Simulation summary

| Formula | Symmetry | Case | Method | Remark | Result |
|---|---|---|---|---|---|
| La4Pt3Ni | Pmm2 | Au substituting for Ni, 1 in 4 | PET-OMat-S (machine-learned potential) | - | substitution energy -1.08 eV |
| TbH2O2Cl | P21/m | - | HSE03 | not the ground state | computed electronic band gap 4.93 eV |
| intermetallic FeCo2 | R3m | neutral cobalt on the iron site (6-fold site), 24-atom cell, Fe-rich growth conditions | PET-OMat-S (machine-learned potential) | - | E_f -0.11 eV |
| calcium vanadium antimonide (CaV3Sb4) | Fmmm | niobium-on-vanadium substitution (site 1 of 2), 1/12 substitution | PBEsol | - | density of states N(E) averaged over approximately EF ± 0.4 eV 0.759 states/eV per atom |
| HfTaNiSi2 | C2/m | - | PET-OMat-S (machine-learned potential) | - | lowest optical-branch frequency at the BZ center (negative for an imaginary mode) 95.59 cm⁻¹ |
| Au14CuGe | Amm2 | neutral Au vacancy (site 1 of 7), 32-atom cell | PBEsol | - | density of states N(E) averaged over approximately EF ± 0.4 eV 0.336 states/eV per atom |
| dysprosium nickel antimonide (DyNiSb2) | P4/nmm | manganese-on-nickel substitution, 25% Mn doping | PBEsol+DMFT | - | largest screened d-shell local moment in the paramagnetic phase 2.972 Bohr magnetons; maximum short-time (τ = 0) d-shell moment 3.228 Bohr magnetons |
| potassium iridium fluoride (K2IrF6) | P-3m1 | neutral iridium on the potassium site, cell size N_atoms = 27 | r²SCAN | - | average outward displacement of the defect's nearest neighbors -0.149 Å; greatest distance moved by any host atom 1.093 Å |
| intermetallic La2Zn3InAl4 | P-4m2 | neutral aluminum on the lanthanum site, supercell size: 30 atoms, reference: pure elements | PBEsol | - | E_f 3.07 eV |
| Cs2CaZn2Se3S | Cm | - | r²SCAN | - | arithmetic mean of the Voigt and Reuss shear moduli 17.53 GPa; Hill Young's modulus EH 43.49 GPa; ΔE_mix vs. C2/m Cs2CaZn2S4 and C2/m Cs2CaZn2Se4 8.255 meV atom⁻¹; Poisson's ratio (Voigt–Reuss–Hill average) 0.240; longitudinal sound velocity vl (polycrystalline) 3.384 km/s; transverse sound velocity vt of the polycrystalline aggregate 1.979 km/s |
| vanadium germanide (VGe) | P213 | - | WC | - | density of states N(E) averaged over approximately EF ± 0.2 eV 0.540 states/eV per atom |
| BaPt2Sb2 | C2/m | (110) surface, 4.8 Å film | HSE06 | doubtful: it includes the strain energy of another functional's geometry | specific surface energy 0.54 J/m^2 |
| zirconium tin sulfide (Zr2Sn3S10) | P-3m1 | aluminum-on-tin substitution (site 2 of 2), 1/9 substitution | HSE06+D3(BJ) | - | computed widest band gap in the vicinity of the Fermi level 1.221 eV; computed E_gap (HOMO-LUMO) 0.000 eV |
| ThNAt | P4/nmm | neutral missing thorium atom, cell size N_atoms = 24 | r2SCAN+D3(BJ) | doubtful: the moment doesn't fit the electron count, so bands are partly filled on this k-mesh | net μ_spin per cell 3.339 Bohr magnetons; maximum spin magnetic moment on a single atom 0.525 Bohr magnetons |
| calcium scandium silver telluride (Ca2ScAgTe4) | P2/m | - | PBE0 | - | computed electronic band gap 1.66 eV |
| Cu8Al | - | (100) film, about 8 Å thick ({110} on the underlying cubic axes), with Ag for the outermost Cu | HSEsol | doubtful | density of states N(E) averaged over approximately EF ± 0.2 eV 0.250 states/eV per atom |
| intermetallic CaMg5Pt6(010) surface | Cmmm | 6.4 Å thick | HSE06 | doubtful | density of states N(E) averaged over approximately EF ± 0.2 eV 0.359 states/eV per atom |
| lutetium scandium oxide (LuScO3) | P63/mmc | (11-20) surface plane, 7.0 Å thick | HSE06 | - | computed smallest direct gap 4.269 eV |
| Ga2Al4N3P3 | Cm | iron-on-gallium substitution (4-fold site), 1/4 substitution | PBEsol | - | net μ_spin per cell 3 Bohr magnetons; maximum spin magnetic moment on a single atom 2.431 Bohr magnetons |
| TiTaMo2 | P4/mmm | Hf substituting for Ta, 1 in 8 | r²SCAN | - | substitution energy 0.63 eV |
| perovskite SrHfS3(100) surface | - | 10.6 Å thick | vdW-DF3-opt1 | - | EA 4.57 eV |
| HfPt2Se3Te3 | Cm | sheet, 2 layers | r²SCAN | - | computed electronic band gap 0.22 eV |
| tantalum tungsten molybdenum germanide (TaW2MoGe8) | Pm | - | v2-sregTM | - | density of states N(E) averaged over approximately EF ± 0.4 eV 0.302 states/eV per atom |
| strontium bismuth oxide (SrBiO3) | R3 | neutral missing strontium atom (site 1 of 2), cell size N_atoms = 30 | HSE06 | doubtful: the moment doesn't fit the electron count, so bands are partly filled on this k-mesh | computed widest band gap in the vicinity of the Fermi level 0.795 eV; computed E_gap (HOMO-LUMO) 0.000 eV; net μ_spin per cell 1 Bohr magnetons; maximum spin magnetic moment on a single atom 0.128 Bohr magnetons |